MACE-MPA-0 (machine-learned potential) gives Pb2SSe [C2/m] a wavenumber of the lowest-lying optical phonon at the Brillouin zone centre (negative if imaginary) of 16.58 cm^-1.
PBEsol gives a two-dimensional structure of SnS2 (stannic sulfide) (biaxial in-plane strain ε = +1.5%) a wavenumber of the lowest-lying optical phonon at the Brillouin zone centre (negative if imaginary) of 195.2 cm^-1.
LDA predicts that ordered In0.5Al0.5P0.5Sb0.5 [#160] ((0001) plane strained biaxially by -2%) has a wavenumber of the lowest-lying optical phonon at the Brillouin zone centre (negative if imaginary) of 50.76 cm^-1.
RPBE gives HfGeSi2O8 [#71] a wavenumber of the lowest-lying optical phonon at the Brillouin zone centre (negative if imaginary) of 31.97 cm^-1.
LDA gives W2SSeTe2 [P3m1] a wavenumber of the lowest-lying optical phonon at the Brillouin zone centre (negative if imaginary) of 28.93 cm^-1.
SevenNet-l3i5 (machine-learned potential) predicts that GeTi3C3Sn [Pmmm] has a wavenumber of the lowest-lying optical phonon at the Brillouin zone centre (negative if imaginary) of -280.5 cm^-1.
PET-MAD-S 1.6 (machine-learned potential) predicts that BaAu4S6 [#166] has a wavenumber of the lowest-lying optical phonon at the Brillouin zone centre (negative if imaginary) of 40.56 cm^-1.
PET-OMat-S (machine-learned potential) predicts that CaZrCo4Si4 [#12] has a wavenumber of the lowest-lying optical phonon at the Brillouin zone centre (negative if imaginary) of 132.8 cm^-1.
PET-MAD-S 1.6 (machine-learned potential) predicts that a two-dimensional structure of WS2 (tungsten(IV) sulfide) (biaxial in-plane strain ε = +1%) has a wavenumber of the lowest-lying optical phonon at the Brillouin zone centre (negative if imaginary) of 257.6 cm^-1.
PBE+D3(BJ) gives wurtzite AlN [P63mc] (+2.4% biaxial strain in the (11-20) plane) a wavenumber of the lowest-lying optical phonon at the Brillouin zone centre (negative if imaginary) of 227.3 cm^-1.
PBE+D3(BJ) gives Li2ClF [#123] (uniaxial ε_[100] = +3%, ε⊥ = 0) (remark: doubtful) a wavenumber of the lowest-lying optical phonon at the Brillouin zone centre (negative if imaginary) of -224.7 cm^-1.
PET-MAD-S 1.6 (machine-learned potential) predicts that a two-dimensional structure of SnSc2Te4 has a wavenumber of the lowest-lying optical phonon at the Brillouin zone centre (negative if imaginary) of 35.29 cm^-1.
MS2 predicts that wurtzite GaP [P63mc] (+1% uniaxial strain along [11-20]) has a wavenumber of the lowest-lying optical phonon at the Brillouin zone centre (negative if imaginary) of 75.99 cm^-1.
PBE predicts that Ba2SrPbO [#123] ((001) plane strained biaxially by +1.2%) has a wavenumber of the lowest-lying optical phonon at the Brillouin zone centre (negative if imaginary) of -59.43 cm^-1.
PBEsol gives AlSb [Pmmn] (+0.8% biaxial strain in the (100) plane) a wavenumber of the lowest-lying optical phonon at the Brillouin zone centre (negative if imaginary) of 17.68 cm^-1.
PBEsol gives a two-dimensional structure of GeAsSe a wavenumber of the lowest-lying optical phonon at the Brillouin zone centre (negative if imaginary) of 25.74 cm^-1.
r²SCAN gives HfWN2 [P-6m2] a wavenumber of the lowest-lying optical phonon at the Brillouin zone centre (negative if imaginary) of 126.3 cm^-1.
MEAM (force field) predicts that hcp metallic rhodium [#194] (uniaxial ε_[11-20] = +2.4%, ε⊥ = 0) has a wavenumber of the lowest-lying optical phonon at the Brillouin zone centre (negative if imaginary) of 169.5 cm^-1.
Experiment gives BaTiO3 (Pm-3m) a refractive index of 2.42 (cubic, paraelectric phase at the Curie point). Experiment gives BaTiO3 (P4mm) an electronic permittivity of 5.8 (from n squared) and a size of the birefringence of 0.07 (single crystal). PBEsol predicts that cubic barium titanium oxide [#221] has a wavenumber of the lowest-lying optical phonon at the Brillouin zone centre (negative if imaginary) of -186.5 cm^-1, a direction-averaged optical dielectric constant of 6.727, an isotropically averaged refractive index n(λ → ∞) of 2.594 and a ne − no of 0.000.
PET-OMat-S (machine-learned potential) predicts that TlBiS2 (thallium bismuth disulfide) [#166] (ε_[11-20] = -1.2%, uniaxial) has a wavenumber of the lowest-lying optical phonon at the Brillouin zone centre (negative if imaginary) of 36.54 cm^-1.
r²SCAN gives ThMoB4 [#65] a wavenumber of the lowest-lying optical phonon at the Brillouin zone centre (negative if imaginary) of 127.9 cm^-1.
rVV10 predicts that SnCdSeTe [#160] (using the SnGeSeTe cell parameters) has a wavenumber of the lowest-lying optical phonon at the Brillouin zone centre (negative if imaginary) of 48.28 cm^-1.
SevenNet-l3i5 (machine-learned potential) predicts that ZrHf3Si8 [C222] has a wavenumber of the lowest-lying optical phonon at the Brillouin zone centre (negative if imaginary) of 78.61 cm^-1.
PET-OMAD-S (machine-learned potential) gives ReO3-type tungstic oxide ((110) plane strained biaxially by -2%) a wavenumber of the lowest-lying optical phonon at the Brillouin zone centre (negative if imaginary) of -223.6 cm^-1.